First-principles data

Q: What does r2SCAN+D4 give for Bi3InSb4O12 (P1, #1) (remark: doubtful: it includes the strain energy of another functional's geometry)?
A: The energy relative to the composition-weighted average of BiSbO3 and InSbO3 in their Pna21 forms is 13.14 meV per atom.

Q: What does DFT-r2SCAN give for BiIn3Sb4O12 (P1, #1) (remark: doubtful: the cell and its end members may not have kept one structure)?
A: The energy relative to the composition-weighted average of BiSbO3 and InSbO3 in their Pna21 forms is 16.75 meV per atom.